Calculated properties

formula & space group & case & method & near-Fermi-level density of states (DOS, window half-width ≈ 0.2 eV) [states/eV per atom] \\
\hline
(11-20)-oriented ordered NiP₀.₅As₀.₅ surface & P-6m2 & thickness t = 8.7 Å & LDA & 0.559 \\
aluminum antimonide (AlSb) & I-4m2 & (100) surface, thickness t = 21.7 Å & rev-vdW-DF2 & 0.345 \\